First-principles data

RPBE//rev-vdW-DF2 gives the Al(C2H5)2* + RuF5* → Al(C2H5)2F* + RuF4* step on the (110) surface of RuAl with mixed Al/Ru termination (remark: this method puts whole depositions too far uphill) a ΔEr (each adsorbed species calculated separately) of -1.37 eV. HSE06 on r²SCAN geometries predicts that an ordered substitutional alloy with In occupying 1/4 of the Ga sites in GaN (space group P6_3mc, #186) (wurtzite-type, uncharged Ga3InN4 cell with P3m1 symmetry, In ordered into full (0001) monolayers, shear plane (10-10), shear direction [-12-10], stress-free in all other components) (remark: not checked against measurements; earlier instabilities weren't tested) has a theoretical shear strength estimated at the r2SCAN peak-stress strain of 16.4 GPa. r²SCAN on HSE06 geometries predicts that an Ir_i center in beta-Si3N4 (space group P6_3/m, #176) (charge -2, spin 1/2, about C3h symmetry, nucleus: Si with 4 N at 1.73 to 1.75 Å, 3.09 Å from the atom with the most spin, mean of 6 alike) (remark: this charge is never the stable one; the isotropic part lacks core polarization) has a ²⁹Si isotropic hyperfine coupling constant of 2.30 MHz and an anisotropic part b of the silicon-29 hyperfine interaction (where A∥ = a + 2b) of -0.35 MHz. DLPNO-CCSD(T)/CBS//B3LYP-D4 plus ωB97M-V/SMD solvation gives Al–O bond cleavage in Al(OH)2(H2O)-OAl(OH)2(H2O) (a cluster model of Al2O3) by H2O2 in aqueous solution with the reagent's O–O bond left intact (1 M etchant, 3 more waters treated explicitly, bond from the metal to the incoming group forms first) (remark: this method missed its lab check; includes the metal's uptake of water; the metal may hold too few waters; forms with a further bridge, which can be much lower, were left out) a Gibbs free energy of the reactant complex relative to the separated reactants at 25 °C of -10.1 kJ/mol, a ΔG of the second intermediate vs. separated reactants (bond intact, new ligand other than H2O on the metal, 25 °C) of -1.9 kJ/mol and a relative Gibbs energy of TS3 (Al-O scission and H transfer, 25 °C, separated reactants = 0) of 46.0 kJ/mol.